At the LDA level, Ir3Ru [P4/mmm] shows a volume of 14 Å3/atom.